Within DFT-r2SCAN, trigonal LiMg$_{4}$Cd$_{4}$ (P$\bar{3}$m1, no. 164) is found to have a volume of 21 A^3/atom.
rhombohedral SrErS$_{2}$ (R$\bar{3}$m, no. 166) was studied in DFT-r2SCAN, where its volume equals 23 A^3/atom.
Within r2SCAN+U+rVV10, orthorhombic V(O$_{2}$)F$_{3}$ (Cmcm, no. 63) is found to have a formation energy from the elements of -2.1 eV per atom.
Within DFT-r2SCAN, triclinic ZnAl$_{3}$GeN$_{5}$ (P1, no. 1) is found to have a K$_{0}$ of 201 GPa.
Within Boltzmann equation in PET-MAD, on a structure that the potential relaxed and DFT didn't, orthorhombic Ba$_{2}$WO$_{5}$ (Pnma, no. 62) (temperature: 300) is found to have a four-phonon scattering fraction for heat-carrying phonons at room temperature (BTE, MLIP) of 7.0 %, a mean free path above which phonons carry half of the heat at room temperature (Boltzmann transport, machine-learned potential) of 6.1 nm, a lattice contribution to the a-axis thermal conductivity at room temperature (MLFF + BTE) of 1.48 W/(m K), a MLIP-BTE κ$_{l}$ ∥ b at room temperature of 2.36 W/(m K) and a κ$_{L}$,c(300 K) from MLIP + phonon BTE of 1.25 W/(m K).
W4Al3B4 (Immm) was studied in DFT-PBEsol, where its modulus of rigidity equals 154 GPa and its tensile modulus equals 384 GPa.
Within r2SCAN+rVV10, NaTlGa2Te3 (C2/m) is found to have a formation energy from the elements of -0.6 eV per atom.
cubic Cs$_{3}$TlSiTe$_{4}$ (P$\bar{4}$3n, no. 218) was studied in DFT-HSE06, where its theoretical minimum direct energy gap equals 2.16 eV.
Within DFT-r2SCAN, cubic Li$_{2}$CuGe (F$\bar{4}$3m, no. 216) is found to have a ρ of 4.83 g/cc, an energy above the lowest-energy combination of other phases of -24 meV per atom, a cohesive energy (E$_{coh}$) of 3.06 eV per atom and an electronic DOS g(E$_{F}$) of 0.25 per eV per atom.
rhombohedral NiGa$_{12}$O$_{19}$ (R$\bar{3}$, no. 148) was studied in DFT-r2SCAN, where its theoretical band gap E$_{g}$ equals 2.0 eV.
ZnB2S4 (I-4) was studied in DFT-r2SCAN, where its volume equals 16 A^3/atom.
AgBiTe2 (R3m) (temperature: 300, bands: hse06, doping: 20) was studied in Boltzmann transport with scattering in proportion to the density of states (r2SCAN's bands fitted to HSE06's, with spin-orbit coupling), where its Seebeck coefficient α with DOS-proportional scattering at an n-type carrier density of 10²⁰ cm⁻³ and 300 K equals 0.0 μV K⁻¹ and its thermopower at p = 10²⁰ cm⁻³ and T = 300 K with a scattering rate proportional to the density of states equals -19 μV K⁻¹.
The (10-2) surface of Cu2Hg3Ga2S2Cl6 (P-1) was studied in DFT-r2SCAN, where its E$_{surf}$ equals 0.1 J m⁻².
a (201)-oriented monoclinic arsenic tritelluride surface was studied in r2SCAN+rVV10, where its E$_{surf}$ equals 0.2 J m⁻².
hexagonal TiVC$_{2}$ (P6$_{3}$/mmc, no. 194) was studied in DFT-r2SCAN, where its volume equals 10 A^3/atom.
Within DFT-r2SCAN, the (210) surface of HgSb2 (Pna21) is found to have an E$_{surf}$ of 0.3 J m⁻².